Calculated properties

Q: What does PBEsol give for diffusion of interstitial sodium in cubic boron arsenide (F4̄3m, No. 216) (path: the lowest for long-range travel, charge +1) (remark: not checked against measurements)?
A: The barrier height for migration is 1.88 eV, the pressure derivative of the migration barrier, dE_m/dP is 3.2 Å3, the strain derivative of the migration barrier for biaxial strain in the (001) plane (tensile positive) is -42 meV/%, the min. dE_m/dε over orientations (uniaxial stress ∥ [110], tensile ε > 0) is -80 meV/% and the max. dE_m/dε over orientations (uniaxial stress ∥ [110], tensile ε > 0) is 39 meV/%.

Q: What does PBEsol on r2SCAN geometries give for interstitial Ag in WN (Pm-3m) (remark: not checked against measurements; it pushes an atom of W off its site)?
A: The dissolution energy of Ag, referenced to bulk Ag is 4.66 eV.

Q: What does r2SCAN on r2SCAN+rVV10 geometries give for an Al atom (in AlHO; bonded to O, and to 3 O of the surface) of the adsorbed product of the step (O)2AlMe* + H2O → (O)2Al(OH)* + CH4 (earlier: AlMe3 monomer binds at O-H and loses Me as CH4, then the grafted group loses Me as CH4 to another O-H) on surface-hydroxylated (0001) α-Al₂O₃ (areal density of bridging OH = 15.3 nm⁻²) (adsorbed at a surface density of 0.73 × 10¹⁴ per cm²) (remark: the product may have lower forms)?
A: The Bader charge on Al in the ground state is 2.47 e, the Q_Bader of Al (final state, incl. core-hole charge) is 2.95 e and the Bader electron gain ΔN of the adsorbate in response to core ionization (overestimates the transferred charge) is 0.38.

Task: estimate the r2SCAN result for the 24 In atoms in low-density a-InGaZnO₄ (ρ = 5.24 g/cm³) (sample 2, generated by quenching, no defect introduced) (remark: not checked against measurements; a learned potential made the glass).
Answer: standard deviation of per-atom In 1s binding-energy shifts in the initial-state approximation 0.25 eV, most negative In 1s core-level binding-energy shift from the average (initial-state approximation) -0.57 eV and ΔBE_max(In 1s) (initial-state approximation, referenced to the site average) 0.46 eV

Task: estimate the a mean-field microkinetic model on rev-vdW-DF2 (worse than guessing on published processes) result for thermal ALD of TaSi2 on Si-terminated TaSi2(10-12) from TaCl5, then SiH3Cl (doses: 10 Pa for 2 s then 100 Pa for 10 s, with 5 s purges) (remark: this model missed its lab check; some by-products' volatility is assumed; saturation is unsure, as dense layers rebuild the surface; no growth of TaSi2; that may be false, as this functional puts deposition too far uphill).
Answer: net areal density of Si atoms added per cycle at 100 °C 0.00 atoms/nm², net areal density of Ta atoms added per cycle at 100 °C 0.00 atoms/nm², net areal density of Si atoms added per cycle at 200 °C 0.00 atoms/nm² and net areal density of Ta atoms added per cycle at 200 °C 0.00 atoms/nm²

Q: What does r2SCAN+rVV10 give for tricarbonyl(trimethylenemethane)ruthenium adsorbed on a full inhibitor layer of butanoic acid (bound by nPrCOOH + OH* → C4H7O2* + H2O; 3.4 per nm²) on amorphous SiO2 with 4.1 OH per nm² (1.45 nm² cell) (remark: one patch of a glass that a learned potential made; the slab has a lower form)?
A: The shortest distance from the molecule's H to an inhibitor's O is 2.54 angstrom, the precursor Ru height above the top non-hydrogen atom of the undisturbed layer is -0.6 angstrom and the net QTAIM (Bader) charge of the adsorbed species is 0.00 e.

Task: estimate the rev-vdW-DF2 result for Ta(CH₃NCH₂)_ad on N-term. ε-TaN(101̄1) (remark: this method missed its lab check).
Answer: E_f (vs. Ta(s), CH₄(g), NH₃(g), H₂(g)) 1.14 eV

Task: estimate the scalar-relativistic PBE0 result for the isolated neutral B–Kr diatomic system (lowest state found, E(AB) − E(A) − E(B)) (remark: not checked against measurements).
Answer: interatomic potential energy U(r) at r = 0.9 Å 68.40 eV, interatomic potential energy U(r) at r = 1 Å 44.54 eV, interatomic potential energy U(r) at r = 1.1 Å 28.94 eV, interatomic potential energy U(r) at r = 1.2 Å 18.88 eV, interatomic potential energy U(r) at r = 1.3 Å 12.43 eV and interatomic potential energy U(r) at r = 1.4 Å 8.312 eV

Task: estimate the PBE0-D3(BJ)//ωB97X-D3(BJ) result for gaseous Al(iPr)3 (name: triisopropylaluminium).
Answer: IE_v 8.12 eV and adiabatic ionization energy 7.47 eV

Task: estimate the HSE06 on r2SCAN geometries result for a Ga atom (neighbours O at 1.79, 1.86, 1.86 and 1.89 Å; nearest metal Ga at 3.10 Å; 3.91 Å from the defect) at an O vacancy (charge +1; the missing O was bonded to 3 Ga; nearest metals Ga at 1.6 Å, Ga at 1.9 Å, Ga at 2.2 Å, In at 3.2 Å and Ga at 3.7 Å) in amorphous In-Ga-O with In:Ga = 1:2 (remark: a learned potential made the glass; this form is never the stable one in HSE06).
Answer: integrated s spin density within the atom's PAW sphere 0.004 electrons, p contribution to the atom's net spin in its projector augmented-wave (PAW) sphere 0.004 electrons and local d spin magnetization in the PAW sphere 0.001 electrons

Task: estimate the BEEF-vdW on rescaled rev-vdW-DF2 geometries result for inward F diffusion at Cu(111) (starting at the energetically preferred surface site and ending at the preferred site in the first 2.15 Å below the surface, 2.0 F atoms/nm²) (remark: not checked against measurements).
Answer: overall activation energy (no ZPE) 2.44 eV

Q: What does r2SCAN-D4//ωB97X-D3(BJ) give for the electron-induced fragmentation of gas-phase MoO into O⁺, a neutral molybdenum atom and 2 outgoing electrons (remark: not checked against measurements)?
A: The thermochemical threshold at 0 K is 19.03 eV.

Q: What does PBE0-D3(BJ) on r2SCAN+rVV10 geometries give for the reaction Si-H + HF → Si-F + H2 of one molecule with one Si-H bond in hydrogenated amorphous silicon carbonitride (a-SiCN:H, 39 at.% H, Si₃₆N₂₂C₂₈H₅₄ cell) (at one 1.5 Å Si–H bond selected for a low transition-state energy, attacked Si coordinated by 1 H, 2 N and 1 C, leaving H by 1 Si) (remark: barely checked against measurements; the glass is a bond-switching model; probably about 0.2 eV too low, to judge by coupled cluster on molecules; the highest of 2 saddles)?
A: The relative TS energy ΔE_TS (w.r.t. the gas-phase reactant and guest-free glass) is 0.84 eV and the energy barrier relative to the most stable pre-reaction complex at the bond is 1.15 eV.

Task: estimate the rev-vdW-DF2 result for Zn adatom on Ni(111).
Answer: ΔE_ZPE,ads 0.02 eV, q_Bader(ads) 0.24 e, work function shift on adsorption at 1 adsorbate per 0.85 nm² -0.50 eV and highest unscaled harmonic adsorbate frequency ω_max 166 1/cm

Q: What does RPA+rSE@PBEsol//r2SCAN+rVV10 give for NH₃ on the 2×1 reconstructed Si(100) surface terminated by one Cl per dimer atom (intact molecule, surface coverage 0.85 nm^-2) (remark: not checked against measurements)?
A: The E_slab+ads − E_slab − E_ads,free is -0.27 eV.

Task: estimate the one-shot HSE06 on r2SCAN+rVV10 orbitals and geometries result for an unsupported (100) slab of rutile TiO₂ (space group P42/mnm) containing 10 cation layers (without adsorbed species) (remark: not checked against measurements).
Answer: E_surf (mean of both faces) 0.76 J/m^2

Q: What does one-shot HSE06 on r2SCAN+rVV10 orbitals and geometries give for a free-standing (011) film of 8 cation layers cut from polar orthorhombic (Pca21) Hf0.5Zr0.5O2 (polar axis c, Hf and Zr in alternate planes, with 1 NH3 taken up on each face per 37 Å² cell) (remark: not checked against measurements; includes the effect of the field from its faces' net charge; it may have no barrier to the lower form; only metastable)?
A: The surface excess energy per unit area relative to the parent crystal and gaseous NH₃ at 0 K, averaged over both sides is 1.138 J/m^2 and the excess energy over the bulk monoclinic (P21/c) polymorph and free NH₃ molecules at 0 K is 399.0 meV per cation.

Task: estimate the one-shot HSE06 on r2SCAN+rVV10 orbitals and geometries result for a free-standing (110) slab of tetragonal (P42/nmc) HfO₂ with 6 cation layers (indices referred to a 3.6 × 3.6 × 5.2 Å cell, in-plane lattice parameters optimized, as-cut areas used, clean surfaces, symmetry-constrained) (remark: not checked against measurements).
Answer: energy of the parent bulk crystal relative to the bulk monoclinic (P21/c) phase 155.5 meV per cation

Q: What does rev-vdW-DF2 give for ring opening of adsorbed cyclo[C(C)CCHCHCHCH] to CCHCHCHCHCC* on Ru(101̄5) (remark: this method missed its lab check)?
A: The activation energy from the adsorbed reactant is 0.82 eV.

Task: estimate the scalar-relativistic PBE0 result for an isolated pair of neutral Ga and Rb atoms (lowest electronic state found, relative to the separate atoms) (remark: not checked against measurements).
Answer: interatomic potential energy U(r) at r = 0.25 Å 11594.0 eV, interatomic potential energy U(r) at r = 0.3 Å 7480.2 eV, interatomic potential energy U(r) at r = 0.35 Å 4997.9 eV, interatomic potential energy U(r) at r = 0.4 Å 3496.3 eV, interatomic potential energy U(r) at r = 0.45 Å 2495.9 eV and interatomic potential energy U(r) at r = 0.5 Å 1823.6 eV

Task: estimate the LAK ΔSCF on r2SCAN geometries result for the O atom (of those within 4 Å) whose 1s level changes most at an O vacancy (charge +2) in amorphous In-Zn-O with In:Zn = 1:2 (remark: not checked against measurements; a learned potential made the glass; some sites aren't minima in HSE06; some sites include a lasting rearrangement of the glass).
Answer: dispersion (1 s.d.) of oxygen 1s core-level shifts among 8 sites 0.16 eV

Q: What does PBE0-D3(BJ)//ωB97X-D3(BJ) give for the dissociation of gaseous ZnCl(NC₄H₈) into ZnCl and NC₄H₈ (ligand: pyrrolidino) (remark: not checked against measurements)?
A: The D_0 is 2.63 eV.

Q: What does r2SCAN give for wurtzite-type Al₀.₆₇Sc₀.₃₃N with zinc substituted on 4.17% and silicon on 4.17% of the cation sites (cell and ions relaxed to zero stress, one Al₂₈Sc₁₆Si₂Zn₂N₄₈ SQS cell, single ferroelectric domain) (remark: the same calculation in r2SCAN+rVV10 missed its lab check)?
A: The piezoelectric charge coefficient (d33) is 20.1 pm/V, the piezoelectric charge coefficient (d31) is -7.3 pm/V, the piezoelectric charge coefficient (d15) is -2.6 pm/V and the d33,f of a substrate-clamped film along the c axis is 11.09 pm/V.

Task: estimate the optB88-vdW//rev-vdW-DF2 result for the reaction CH2C(CH)O* → CH2CCH* + O* on Si-terminated NiSi2(111) (remark: the same calculation in rev-vdW-DF2 missed its lab check).
Answer: activation energy from the adsorbed reactant 1.12 eV

Q: What does r2SCAN give for Au impurity in pentatitanium trisilicide (P6₃/mcm, No. 193) (rich limits from the elemental reference phases or the onset of spontaneous vacancy formation, neglecting secondary compound phases) (remark: not checked against measurements)?
A: The Ti-rich equilibrium activation enthalpy of interstitial diffusion, with its most stable site as the zero of energy is 2.43 eV and the Si-rich equilibrium activation enthalpy of interstitial diffusion, with its most stable site as the zero of energy is 1.70 eV.

Q: What does r2SCAN with half a core hole give for an O atom (neighbours Zn at 1.85 Å (which has 3 O), Zn at 1.90 Å (4 O), Zn at 1.94 Å (4 O); 2.81 Å from the defect) at an O vacancy (charge 0; the missing O was bonded to 1 In, 1 Ga and 1 Zn; nearest metals Ga at 1.7 Å, In at 1.8 Å, Zn at 2.5 Å, Zn at 3.3 Å and Zn at 3.5 Å) in amorphous In-Ga-Zn-O (In:Ga:Zn = 1:3:6) (spectral broadening 1 eV, measured ZnO peak used as the energy calibration standard) (remark: not checked against measurements; a learned potential made the glass)?
A: The O K-edge XANES peak height (absolute cross section, peak 1 of 4) is 0.98 Mb, the X-ray absorption cross-section σ at the 2nd of 4 O K-edge peaks is 1.02 Mb, the O K-edge absorption cross section at the 3rd of 4 peaks is 0.56 Mb and the peak absorption cross section σ_peak at the oxygen K edge (4th peak out of 4) is 0.46 Mb.

Q: What does B3LYP-D4/C-PCM with 12 explicit outer waters give for the water-solvated [Zn(C₂H₃O₂)(OH)(H₂O)₃] complex (trigonal bipyramidal, singlet, ligand bound by 1 carboxyl O; ligand, in any protonation state: acetate)?
A: The ⟨r(Zn–O_carboxyl)⟩ is 2.019 angstrom, the mean Zn–O(hydroxo) distance is 1.983 angstrom, the Zn–water bond distance (avg.) is 2.134 angstrom, the no. of H-bonds donated to outer H₂O is 6 and the no. of H-bonds accepted from outer H₂O is 6.

Q: What does PBE0-D3(BJ)/SMD//B3LYP-D4 give for the aqueous cleavage of the Si-C bond of SiF-CH2 at a corner of the cage Si4(CH2)6, whose other corners bear H (a cluster model of SiC) by HF (3 additional explicit water molecules, 1 M etchant, associative mechanism) (remark: this method missed its lab check; in ωB97M-V/SMD it lies below a neighboring minimum, so is no barrier from that side; a structure keeps a stray imaginary mode)?
A: The ΔG(separated reactants → TS1) for Si-F formation with 2 H transfers at 25 °C is 133.7 kJ mol⁻¹.

Q: What does transition-state theory on ωB97M-V//r2SCAN+rVV10 give for bis(ethylcyclopentadienyl)ruthenium adsorbed on non-crystalline Ta₂O₅ with 4.7 surface OH groups per square nanometer (1.27 nm² slab cell, gas phase at 10 Pa) (remark: not checked against measurements; one patch of a glass that a learned potential made; the slab has a lower form)?
A: The log10 of the equilibrium fractional coverage by the intact molecule at 250 °C, ignoring reactions is -0.6.

Task: estimate the r2SCAN result for wurtzite-type GaN with beryllium substituted on 8.33% and zirconium on 8.33% of the cation sites (relaxed lattice parameters and positions (zero stress), one Ga₄₀Be₄Zr₄N₄₈ SQS, no configurational averaging) (remark: not checked against measurements).
Answer: thickness-mode electromechanical coupling coefficient kt² 2.4 %

Q: What does ωB97M-V//ωB97X-D3(BJ) give for gaseous SiCpMe3 (name: (cyclopentadienyl)trimethylsilane)?
A: The proportion of C 2p character in the vertically ionised molecular orbital is 99 % and the root-mean-square radius of the orbital emptied on vertical ionisation is 1.7 angstrom.

Task: estimate the HSE06 on r2SCAN+rVV10 geometries result for baddeleyite-type (P21/c) Hf₀.₅Zr₀.₅O₂ with Al substituting 6.25% of the cations, dopant-compensating vacancies on 1.56% of the O sites and additional uncompensated vacancies on 1.56% of the O sites (relaxed lattice parameters and positions (zero stress), one Hf₁₅Zr₁₅Al₂O₆₂ SQS, no configurational averaging) (remark: not checked against measurements).
Answer: highest occupied level relative to that of the polar Pca2_1 phase, aligned at the anions 0.49 eV and conduction band minimum relative to that of the polar Pca21 phase (aligned at the anions) 0.32 eV